DFT results

- In1 Pd6 Y12 [Im3̄]: DFT-r2SCAN bulk modulus 63 GPa
- Rb3Mn2GeBr9 [P-3m1]: r2SCAN+U+rVV10 electrons per atom (filled shells, Rb 4p) 6.0, band centre from the valence band top (filled shells, Rb 4p) -10.18 eV, electrons per atom (filled shells, Mn 3d) 5.2, band centre from the valence band top (filled shells, Mn 3d) -3.68 eV, electrons per atom (filled shells, Ge 4s) 1.9, band centre from the valence band top (filled shells, Ge 4s) -6.16 eV
- Nb4 Pd2 Ta5 [C2/m]: DFT-r2SCAN states at the Fermi level 0.74 per eV per atom
- Au4 Ba3 Zn7 [C2/m]: DFT-r2SCAN interband ε2 (0.5 eV) 87, interband ε2 (0.75 eV) 57, interband ε2 (1 eV) 38, interband ε2 (1.25 eV) 28, interband ε2 (1.5 eV) 22, interband ε2 (2 eV) 16